DFT results

When a (110)-oriented surface of CaAg2S2 (I4_1/amd) is calculated with r2SCAN, the specific surface energy is 0.5 J/m².